{"formula": "yttria (Y2O3)", "sg": "Pbcn, orthorhombic", "measured": "Y2O3 (Ia-3): static permittivity = 15 (gate dielectric)", "xc": "r2SCAN", "static εr": 18.3}
{"formula": "zinc germanium nitride (ZnGeN2)", "sg": "R-3m, rhombohedral", "case": "under biaxial strain of -1% in the (10-10) plane", "xc": "r2SCAN", "lattice strain perpendicular to the (10-10) planes [%]": 0.546}